Simulation summary

crystal & case & theory & remark & result \\
\hline
slab model of the orthorhombic Pca21 ZrO$_2$ (001) surface (free-standing, 6 cation layers) & bulk polarization along c, both surfaces with 2 HF adsorbed apiece per 27 Å² cell, surface polarity assigned as cleaved & PBEsol on r2SCAN+rVV10 geometries & not checked against measurements; the film left that phase as it relaxed, and what it became depends on the search; rough, as the bare film leaves this phase & E$_{ads}$ per HF on the clean slab (negative if exothermic) -2.152 eV \\
slab model of the orthorhombic Pca21 Hf$_{0.5}$Zr$_{0.5}$O$_2$ (011) surface (free-standing, 8 cation layers) & c as the polar axis, Hf layers alternating with Zr layers, 37 Å² surface cell with 3 H$_2$O added to each side and 1 H⁺ removed from the positive side and placed on the negative side & PBEsol on r2SCAN+rVV10 geometries & not checked against measurements; rough, as the bare film leaves this phase & ΔE$_{ads}$ per cell for H$_2$O on the clean film (negative for exothermic adsorption) -6.850 eV \\
slab model of the orthorhombic Pca21 HfO$_2$ (111) surface (free-standing, 5 cation layers) & ε$_{biaxial}$ = -3%, 1 OH⁻(ads) on P+ and 1 H⁺(ads) on P− per cell of area 42 Å², polar axis ∥ [001] & r2SCAN+rVV10 & not checked against measurements; rough, as the bare film leaves this phase & total-energy change per pair of compensating surface charges, relative to the bare film, with H$_2$O consumed (negative if favored) -1.993 eV \\